Computed values

Within DFT (r2SCAN), LaRh4As3 (P4/mmm) is found to have a formation energy of -0.8 eV/atom.
Within PBE+D3, (C3N3Cl3)(Cl2)3 (R3) is found to have a formation energy of -0.1 eV/atom.
Experiment gives NbS2 (phase not stated) a formation enthalpy of -356 kJ/mol (298.15 K). Within r2SCAN+rVV10, 2H-NbS2 is found to have a formation energy of -1.2 eV/atom.
LiCoCrF6 (P42nm) was studied in DFT (r2SCAN), where its formation energy equals -2.9 eV/atom.
KInSn (Pnma) was studied in DFT (r2SCAN), where its formation energy equals -0.3 eV/atom.
K2Cu2ThS4 (C2/m) was studied in r2SCAN+rVV10, where its formation energy equals -1.4 eV/atom.
TlTaS3 (R-3) was studied in r2SCAN+rVV10, where its formation energy equals -0.9 eV/atom.
CrRhO3 (R3c) was studied in DFT-PBE, where its formation energy equals -1.3 eV/atom.
Within r2SCAN+rVV10, RaSr2Bi2 (C2/c) is found to have a formation energy of -1.0 eV/atom.
Within DFT (r2SCAN), NiO2 (R-3m) is found to have a formation energy of -0.9 eV/atom.
scheelite LiLuF4 was studied in hybrid DFT (HSE06), where its formation energy equals -3.9 eV/atom.
KCaP (P4/nmm) was studied in HSEsol, where its formation energy equals -0.9 eV/atom.
Within DFT (r2SCAN), TaCoB2 (Pnma) is found to have a formation energy of -0.6 eV/atom.
Ni3Bi2S2 (R-3m) was studied in DFT (r2SCAN), where its formation energy equals -0.1 eV/atom.
LiCrMoCl7 (Pc) was studied in DFT (r2SCAN), where its formation energy equals -1.5 eV/atom.
K2TeBr6 (P4/mnc) was studied in r2SCAN+rVV10, where its formation energy equals -1.1 eV/atom.